Calculated properties

According to vdW-DF2, Ag2CrGaO4 (space group C2/m) has a mean electron mass of 0.62 m_e.
At the HSE06+D3(BJ) level, C6H6N2OSe2 (space group P21) (remark: doubtful) shows a mean electron mass of 5.37 m_e.
At the rVV10 level, C3I3N3 (space group R-3c) shows a mean electron mass of 1.11 m_e.
According to SCAN, NaGeBiTe3 (space group P3m1) has a mean electron mass of 0.18 m_e.
At the DFT-PBEsol level, BaRhO6I (space group P312) (remark: doubtful: two programs disagree under PBEsol) shows a mean electron mass of 1.50 m_e.
According to DFT-PBEsol, PbZrO3 (space group R-3) (+0.5% uniaxial strain along [0001]) (remark: doubtful: it relaxed to a cell whose proportions differ from the given one's by over 8%) has a mean electron mass of 0.96 m_e.
At the DFT-r2SCAN level, Cd5Be3Se6Te2 (space group R3m) shows a mean electron mass of 0.13 m_e.
At the LAK level, Rh4BiP3S4 (space group P1) (P1 order with 42% unlike pairs) shows a mean electron mass of 1.43 m_e.
According to DFT-r2SCAN, ScCa2TaO6 (space group Fm-3m) (at the lattice parameters of ScPb2TaO6) has a mean electron mass of 0.59 m_e.
At the r2SCAN+rVV10 level, MgCu2F12 (space group P-4m2) (at 0.5 GPa) (remark: doubtful) shows a mean electron mass of 0.82 m_e.
At the vdW-DF-cx level, Cu2AuInTiSe4 (space group P-42m) shows a mean electron mass of 0.78 m_e.
At the LAK level, Ge2H12B2N2 (space group P21/c) (at 4 GPa) shows a mean electron mass of 0.56 m_e.